First-principles data

KTl5S3 [P31m] was studied in r2SCAN+rVV10, where its energy of formation equals -0.56 eV/atom. BaScCo4P4 [P4/mmm] was studied in r²SCAN, where its energy of formation equals -0.90 eV/atom.